First-principles data

r²SCAN run on SrSbF5 (Pbcm) finished: shear modulus = 21 GPa, Young's modulus = 55 GPa
r²SCAN run on BFeW (#62) finished: shear modulus = 178 GPa, Young's modulus = 441 GPa
r²SCAN run on Ag4Li5 (#139) finished: shear modulus = 14 GPa, Young's modulus = 37 GPa
r²SCAN run on GdTl2 (#65) finished: shear modulus = 28 GPa, Young's modulus = 71 GPa
r²SCAN run on Th3Ge2 (P4/mbm) finished: shear modulus = 47 GPa, Young's modulus = 120 GPa
r²SCAN+U+rVV10 run on Mo2O6Sc (#2) finished: shear modulus = 96 GPa, Young's modulus = 252 GPa
r²SCAN run on KBiP2S6 (P21) finished: shear modulus = 9 GPa, Young's modulus = 23 GPa
r²SCAN+rVV10 run on CoGa5Hf (#123) finished: shear modulus = 64 GPa, Young's modulus = 164 GPa
r²SCAN run on In3O2Y9 (#164) finished: shear modulus = 42 GPa, Young's modulus = 105 GPa
r²SCAN run on N3Sc2Y (#12) finished: shear modulus = 147 GPa, Young's modulus = 352 GPa
r²SCAN run on CaFe2O6 (#162) finished: shear modulus = 58 GPa, Young's modulus = 150 GPa
r²SCAN run on CuSi2Ti2 (#127) finished: shear modulus = 100 GPa, Young's modulus = 246 GPa
r²SCAN+U run on cubic perovskite FeO3Sr (#221) finished: shear modulus = 103 GPa, Young's modulus = 255 GPa
r²SCAN run on CsCl-type AgY finished: shear modulus = 30 GPa, Young's modulus = 80 GPa
r²SCAN run on O3W (#161) finished: shear modulus = 28 GPa, Young's modulus = 69 GPa
r²SCAN+rVV10 run on Rh2Y2Zn (#71) finished: shear modulus = 37 GPa, Young's modulus = 101 GPa